First-principles data

formula & space group & functional & HSE06 rms displacement of Li along one axis at 298 K [Å] & centroid of the Li partial vibrational density of states (VDOS) in HSE06 [1/cm] \\
\hline
ordered LiTa0.25Nb0.75O3 & R3 & harmonic phonons in HSE06 (as a correction to r2SCAN's) & 0.124 & 320 \\